DFT results

Zr2Ag3PdSn2 (space group Pn-3m) | HSE06 (remark: doubtful: the cell and its end members may not have kept one structure) | mixing enthalpy with respect to Fm$\bar{3}$m ZrPd$_{2}$Sn and Fm$\bar{3}$m ZrAg$_{2}$Sn -9.429 meV/atom
Zr4Ag3Pd5Sn4 (space group P-43m) | SCAN (remark: doubtful: it includes the strain energy of another functional's geometry) | mixing enthalpy with respect to Fm$\bar{3}$m ZrPd$_{2}$Sn and Fm$\bar{3}$m ZrAg$_{2}$Sn -35.74 meV/atom